Simulation summary

According to PBEsol, ordered K₀.₅Rb₀.₅CdIrCl₆ in C2 (remark: doubtful) has a mean electron effective mass of 4.20 m_e.
At the WC level, PbSn₄O₉ in C2 shows a mean electron effective mass of 1.56 m_e.
According to HSE06+D3, Kr in P63/mmc has a mean electron effective mass of 0.53 m_e. In experiments on Kr (solid, Fm-3m), the electron mass is 0.5 m_e (from Wannier series of methyl iodide impurity, impurity absorption spectra).
According to PBEsol, CuGa₂PS₂ in I4̄m2 has a mean electron effective mass of 0.12 m_e.
At the WC level, 15R-ZnS in R3m (+1.5% shear strain between [1-100] and [11-20]) shows a mean electron effective mass of 0.17 m_e. As measured, unstrained ZnS (hexagonal (C6v)) has an electron mass of 0.28 m_e (single crystal).
At the r²SCAN+D3(BJ) level, C₂N₂S₂Se in Pnma (+3.6% isotropic strain within the (001) plane) shows a mean electron effective mass of 0.82 m_e.
According to optB88-vdW, Hf4Se2TeS5 in Cm has a mean electron effective mass of 0.42 m_e.
At the r²SCAN+rVV10 level, stannite-type CuMn2InSe4 in I-42m (+1% uniaxial strain along [110]) shows a mean electron effective mass of 0.23 m_e.
According to PBEsol, MnNiSe₂O₈ in P3̄m1 (remark: not the ground state; doubtful) has a mean electron effective mass of 2.93 m_e.
According to GLLB-SC, ordered Mg₀.₅Hg₀.₅S in P2₁/m has a mean electron effective mass of 0.26 m_e.
According to PBEsol, Cu₂TiF₆ in P3̄1m (remark: doubtful) has a mean electron effective mass of 3.19 m_e.
At the r2SCAN level, Lu₈O₈H₇F in R3m (at 15 GPa) shows a mean electron effective mass of 0.84 m_e.
According to optB86b-vdW, CsNaInBi in R3m has a mean electron effective mass of 0.34 m_e.
At the r²SCAN+rVV10 level, Hf₂Ni₂AlAs in I4̄2d (uniaxial strain ∥ [001]: +2%) (remark: doubtful) shows a mean electron effective mass of 0.53 m_e.
At the r2SCAN level, C4H9N5 in C2/c (-1.5% biaxial strain in the (001) plane) shows a mean electron effective mass of 3.96 m_e.
According to TASK, In₆AsN₅ in P31m has a mean electron effective mass of 0.04 m_e.
According to r2SCAN, MgVO₃ in Cmcm (-2% isotropic strain within the (010) plane) has a mean electron effective mass of 2.33 m_e.
According to vdW-DF3-opt2, C₆H₁₀N₄O in P1̄ (at 0.5 GPa) has a mean electron effective mass of 2.48 m_e.
At the AM05 level, MgBeCd₂Te₄ in P3m1 (in the MgBeZn₂Te₄ lattice) (remark: doubtful) shows a mean electron effective mass of 0.16 m_e.
According to PBEsol, CuAg₃Zn₂Si₂S₈ in P1 has a mean electron effective mass of 0.20 m_e.
At the HSE06+D3(BJ) level, C₂₂H₁₂N₂O₂S in P1̄ (at 1 GPa) (remark: doubtful) shows a mean electron effective mass of 4.20 m_e.
At the rVV10 level, YGaI₂Cl₂ in P1̄ (-2% isotropic strain within the (001) plane) (remark: doubtful) shows a mean electron effective mass of 1.15 m_e.
According to LDA, RbClF₆ in R3̄m (remark: doubtful) has a mean electron effective mass of 1.57 m_e.
According to r²SCAN+rVV10, CS₂ in Pbcn (remark: doubtful) has a mean electron effective mass of 1.32 m_e.
According to HSE06+D3, Hf₂Sn₃S₆Se₄ in P3m1 (at 1 GPa) has a mean electron effective mass of 0.51 m_e.
According to PBEsol, KAg₂PSe₄ in I222 (in the KAu₂PSe₄ lattice) has a mean electron effective mass of 0.88 m_e.
According to r2SCAN, YIn3AlN5 in Imm2 (on the lattice of ScIn3AlN5) has a mean electron effective mass of 0.15 m_e.
At the r2SCAN level, SrPbV₂O₈ in P3̄ (remark: doubtful) shows a mean electron effective mass of 6.86 m_e.
According to MVS, ScOI in Pmmn has a mean electron effective mass of 1.34 m_e.
According to HSE06+D3(BJ), C₂₈H₃₀O₂S₂ in P1̄ (at 1.5 GPa) has a mean electron effective mass of 1.49 m_e.
According to GLLB-SC, NaNbO₃ in P4mm (strained +1.8% in shear between [001] and [110]) (remark: doubtful) has a mean electron effective mass of 0.60 m_e.
According to HSE06+D3, C₇H₈O₂Se in P1̄ has a mean electron effective mass of 2.47 m_e.